Q: What does GGA-PBEsol give for a single Pt adatom on hydroxylated α-Al2O3(0001), with 15.3 bridging OH per nm² (unreacted with the surface) (remark: the same calculation in r2SCAN+rVV10 missed its lab check; the program warned about an electronic state)?
A: The binding energy against the free atom (positive if bound) is 2.21 eV.

Q: What does LDA give for Pca2₁ HfO2 with 3.12% Sr on cation sites, compensated by vacancies on 1.56% of O sites ((111) epitaxial film, biaxial strain of +2%, alloy modelled by one Hf31SrO63 SQS, spatially uniform switching where the spacer layers turn polar and the polar layers turn into spacers) (remark: not checked against measurements)?
A: The energy of the reversed state relative to the start, with the dopants left in place is 13.1 meV per formula unit and the spontaneous polarization (half the charge switched along c) is 48.4 μC/cm².

Task: estimate the GGA-PBEsol result for L12 TaIr3 (space group Pm-3m) (remark: not checked against measurements).
Answer: electron-phonon coupling constant λ 0.203, transport electron-phonon coupling constant λ_tr 0.203 and logarithmic average phonon energy ω_log 18.9 meV

Q: What does vdW-DF2 give for TiN(111) with 1 ML NH on the next N sites and adsorbed CH3F (intact molecule, surface coverage 1.08 nm^-2) (remark: not checked against measurements; an idealized termination)?
A: The adsorption energy (negative if bound) is -0.20 eV.

Q: What does RPBE//r2SCAN+rVV10 give for the etch step (*O)2SiF2 + HCl(g) + H2O(g) → (*O)SiClF2 + *OH + H2O(g) (HCl breaking the Si-O back bond, with H2O as the proton's relay) on low-quartz SiO2 (0001) surface covered with geminal silanols at 9.7 OH groups per nm² (computational cell spanning 1.44 nm² in the surface plane) (remark: r2SCAN+rVV10 missed its lab check on barriers; a better way to the gas may need less; a higher saddle may lie on the way; a lower adsorbed state, with the proton already passed, may exist; the saddle covers only a later part of the step)?
A: The overall barrier (largest rise from any state to a later one, desorption included) is 2.24 eV.

Task: estimate the HSE result for Mo on W's site beside O on Se's site in free-standing monolayer 2H-WSe2.
Answer: most stable charge with Fermi level in mid gap 0.00 e and only stable charge 0.00 e

Task: estimate the ωB97X-D3(BJ) result for the gas-phase silylation AlH(CH3)2 + Si2Cl6 → Al(SiCl3)(CH3)2 + SiHCl3.
Answer: Al-Si distance (new bond in the first product) 2.44 Å, Al-Si Mayer bond order (new bond in the first product) 0.79, Hirshfeld charge on the Al in the first product 0.52 e, Si-H distance (new bond in the second product) 1.47 Å, Si-H Mayer bond order (new bond in the second product) 0.94 and Hirshfeld charge on the Si in the second product 0.35 e

Q: What does r2SCAN with HSE06 band edges give for C at the Se position in zinc-blende ZnSe (best-case growth conditions for incorporation, μ_C = 0 eV and μ_Se = -1.7 eV with the elemental standard states as zero) (remark: not checked against measurements)?
A: The formation energy with Fermi level at valence band top (charge 0) is 4.80 eV, the formation energy with Fermi level at valence band top (charge -1) is 5.01 eV, the formation energy with Fermi level at valence band top (charge -2) is 6.31 eV and the formation energy with Fermi level in mid gap is 3.80 eV.

Q: What does r²SCAN give for Ti substituting for Ru at the (10-11) coherent twin boundary in ruthenium (Ru) (space group P63/mmc) (remark: not checked against measurements; the reference site may not be converged)?
A: The segregation energy (on the tighter site in the fault plane, negative if bound) is -0.029 eV and the segregation energy (on the lowest site near the fault, negative if bound) is -0.251 eV.

Task: estimate the r²SCAN result for hydrogen interstitial in melt-quenched amorphous InGaZnO4 (3 K/ps) (q = +1, O–H group with O–Ga = 1.88 Å, O–Zn = 2.09, 2.39 Å, H···O = 2.02 Å to the next O) (remark: a learned potential made the glass; this method's wavenumbers just missed their lab check).
Answer: harmonic O-H stretch wavenumber 3568 cm-1, O-H bond length 0.974 Å and Bader charge of H 0.61 e

Q: What does r2SCAN+rVV10 give for AlCl3 adsorbed on zinc-blende ZnS(110), with one H2S for each top Zn, a third of them split into SH and H (intact molecule, surface coverage 0.82 nm^-2) (remark: not checked against measurements)?
A: The adsorption energy (against half a free Al2Cl6 molecule) is -0.90 eV.

Task: estimate the ωB97M-V/SMD//B3LYP-D4 with no outer waters result for aqueous [VCl2(H2O)4] (octahedral, quartet).
Answer: Wiberg bond order from V to Cl 0.36 and Wiberg bond order from V to water 0.23

Task: estimate the transition-state theory with Eckart tunneling on r2SCAN-D4//ωB97X-D3(BJ) result for the ligand-exchange pathway from MoO2Cl2 + SiH2I2 to MoO2ClI + SiH2ClI in the gas phase (remark: not checked against measurements).
Answer: log10 of the rate constant in cm³ molecule⁻¹ s⁻¹ (100 °C, high-pressure limit) -28.8, log10 of the rate constant in cm³ molecule⁻¹ s⁻¹ (200 °C, high-pressure limit) -25.9, log10 of the rate constant in cm³ molecule⁻¹ s⁻¹ (300 °C, high-pressure limit) -24.1 and log10 of the rate constant in cm³ molecule⁻¹ s⁻¹ (400 °C, high-pressure limit) -22.7

Task: estimate the HSE result for Cu at the In position in bixbyite indium oxide (space group Ia-3) (In site in a shell of 6 O, mean radius 2.18 Å, charge states +1 and 0 with net moments of 3 μB and 2 μB respectively) (remark: the spin is unsure; from an extrapolated curve; such barriers missed their lab check, and real ones can be far lower).
Answer: Marcus capture barrier (electron capture at charge +1) 0.60 eV

Q: What does rev-vdW-DF2 with HSE06 band edges give for Sn at the Ta position in B-tantalum pentoxide (using elemental reference phases for the atomic chemical potentials) (remark: not checked against measurements)?
A: The formation energy with Fermi level in mid gap is 5.25 eV and the most stable charge with Fermi level in mid gap is -1 e.

Task: estimate the PBE0-D3(BJ)//ωB97X-D3(BJ) result for the gas-phase dissociation AlMe3(NH3) → AlMe2(NH3) + CH3 (remark: not checked against measurements).
Answer: bond dissociation energy at 0 K 3.51 eV

Q: What does r2SCAN+rVV10 give for a free-standing Hf0.5Zr0.5O2 slab (parent phase: polar orthorhombic Pca21, orientation: (100), cation layers: 6) (polar axis: c, ordering: alternate Hf and Zr planes, adsorbate loading per face: 1 HCl per 26 Å²) (remark: not checked against measurements)?
A: The surface energy (mean of both faces, relative to the crystal and free HCl at 0 K) is 0.8 J/m², the energy relative to the bulk monoclinic (P21/c) phase and free HCl at 0 K is 244.1 meV per cation, the energy of the crystal that it was cut from relative to the bulk monoclinic (P21/c) phase is 38.7 meV per cation and the energy change from the bare film (per HCl taken up, negative if favorable) is -1.750 eV.

Q: What does rev-vdW-DF2 give for the NH adlayer on the Si-terminated TiSi(210) surface (b < c < a) (0.97 nm² of surface per periodic cell)?
A: The work function (8.2 per nm²) is 2.79 eV, the mean Bader charge per adsorbate (8.2 per nm²) is -1.37 e, the work function (9.2 per nm²) is 2.75 eV, the mean Bader charge per adsorbate (9.2 per nm²) is -1.35 e, the work function (10.3 per nm²) is 2.71 eV and the mean Bader charge per adsorbate (10.3 per nm²) is -1.34 e.

Q: What does binary-encounter-Bethe (BEB) theory on Hartree-Fock orbitals with an ωB97M-V threshold give for gaseous AlOBr (name: bromooxoaluminium) (remark: not checked against measurements)?
A: The peak total electron-impact ionization cross section is 8.28 Å² and the electron energy at the peak of the ionization cross section is 69 eV.

Q: What does harmonic transition-state theory on r2SCAN+rVV10//rev-vdW-DF2 give for the reaction CH3CH2CH2C* → CH3CH2CHC* + H* on Al-terminated RuAl(100) (remark: the same calculation in rev-vdW-DF2 missed its lab check on barriers)?
A: The log10 of the forward rate constant in s⁻¹ (200 °C) is 7.4, the log10 of the forward rate constant in s⁻¹ (300 °C) is 8.3, the log10 of the forward rate constant in s⁻¹ (400 °C) is 9.0 and the log10 of the backward rate constant in s⁻¹ (300 °C, per site at unit coverages) is 8.4.

Task: estimate the r2SCAN+rVV10 + harmonic transition-state theory on rescaled r2SCAN geometries and vibrations result for Cl diffusing interstitially in tantalum nitride (TaN) (space group P-62m) (at rest Cl takes a site of N and pushes that atom out, in the fastest direction, nearly isotropic) (remark: not checked against measurements; the small cell strains the interstitial, raising its energy; the small cell strains the saddle, raising its energy; one saddle of the network is mostly a move of host atoms, with an assumed prefactor; a lower path may have been missed; most of the impurity would be trapped at vacancies, so a measured diffusivity would be lower).
Answer: log10 of the diffusivity in m²/s (100 °C) -63.6, log10 of the diffusivity in m²/s (400 °C) -38.0, log10 of the diffusivity in m²/s (800 °C) -26.1, activation energy of diffusion (Arrhenius slope at 400 °C) 4.25 eV and log10 of the diffusion prefactor D0 in m²/s (400 °C) -6.2

Task: estimate the r2SCAN+rVV10 result for single Mg atom on suspended single-layer 1H-MoSe2 with one V_Se in the top face (adsorbed from above).
Answer: Bader charge of Mg 1.49 e, Hirshfeld moment of Mg 0.08 μB, net spin moment 2 μB and shortest Mg-Mo distance 2.80 Å

Task: estimate the r2SCAN-D4/SMD//B3LYP-D4 result for the aqueous cleavage of the Si-O bond of Si(OH)2-O in the ring Si(OH)2O(SiH2O)3 (a cluster model of SiO2) by water (helped by H3PO4) (microsolvated by 3 extra waters, 1 mol/L etchant, associative route) (remark: this method missed its lab check).
Answer: Gibbs energy of the reactant complex relative to the separated reactants (25 °C) 16.5 kJ/mol, Gibbs energy of the first intermediate relative to the separated reactants (adduct, 25 °C) 84.4 kJ/mol, Gibbs energy of the second intermediate relative to the separated reactants (adduct, 25 °C) 84.0 kJ/mol, Gibbs energy of the third transition state relative to the separated reactants (Si-O breaks, 25 °C) 86.1 kJ/mol and Gibbs energy of the product complex relative to the separated reactants (25 °C) 16.6 kJ/mol

Task: estimate the r2SCAN-D4//ωB97X-D3(BJ) result for the gas-phase dissociative ionization e⁻ + AlCl3(NMe3) → AlCl3 + NMe3⁺ + 2 e⁻ (remark: not checked against measurements).
Answer: thermochemical threshold energy at 0 K 9.31 eV